According to r²SCAN+rVV10, Cl4SrZn (space group I4_1/a, No. 88) has a shear modulus G of 16.1 GPa, an elastic modulus (E) of 42.6 GPa, a Poisson ratio (ν) of 0.32, a calculated density of 3.28 g/cm3, a bulk modulus (K) of 40.2 GPa and a universal anisotropy factor AU of 0.17. According to DFT-r2SCAN, Sr2Rh3ZnGa4 (space group P-4m2) has a shear modulus G of 25.1 GPa, an elastic modulus (E) of 69.1 GPa, a Poisson ratio (ν) of 0.38, a calculated density of 7.14 g/cm3, a bulk modulus (K) of 92.2 GPa and a universal anisotropy factor AU of 1.1. According to DFT-r2SCAN, PtSb2 (space group Pnnm, No. 58) has a shear modulus G of 58.7 GPa, an elastic modulus (E) of 150 GPa, a Poisson ratio (ν) of 0.28, a calculated density of 10.2 g/cm3, a bulk modulus (K) of 112 GPa and a universal anisotropy factor AU of 0.67. Experiment gives PtSb2 (Pa-3) a density of 10.964 g/cm³ (300 K). According to DFT-r2SCAN, HfMn5Nb4 (space group P4/mmm, No. 123) has a shear modulus G of 101 GPa, an elastic modulus (E) of 263 GPa, a Poisson ratio (ν) of 0.30, a calculated density of 9.48 g/cm3, a bulk modulus (K) of 218 GPa and a universal anisotropy factor AU of 0.80. At the DFT-r2SCAN level, Li8N2Se (space group I4_1md, No. 109) shows a shear modulus G of 38.2 GPa, an elastic modulus (E) of 92.3 GPa, a Poisson ratio (ν) of 0.21, a calculated density of 2.21 g/cm3, a bulk modulus (K) of 52.8 GPa and a universal anisotropy factor AU of 0.07. At the r²SCAN+U level, AgCaF6Ni (space group C2/c, No. 15) shows a shear modulus G of 22.8 GPa, an elastic modulus (E) of 61.5 GPa, a Poisson ratio (ν) of 0.35, a calculated density of 4.36 g/cm3, a bulk modulus (K) of 59.8 GPa and a universal anisotropy factor AU of 1.0. At the DFT-r2SCAN level, Ca3In4Sc (space group P4/mmm, No. 123) shows a shear modulus G of 25.2 GPa, an elastic modulus (E) of 63.5 GPa, a Poisson ratio (ν) of 0.26, a calculated density of 4.87 g/cm3, a bulk modulus (K) of 44.1 GPa and a universal anisotropy factor AU of 2.9. According to DFT-r2SCAN, TiRuSi (space group Pnma) has a shear modulus G of 83.4 GPa, an elastic modulus (E) of 220 GPa, a Poisson ratio (ν) of 0.32, a calculated density of 6.79 g/cm3, a bulk modulus (K) of 197 GPa and a universal anisotropy factor AU of 0.84.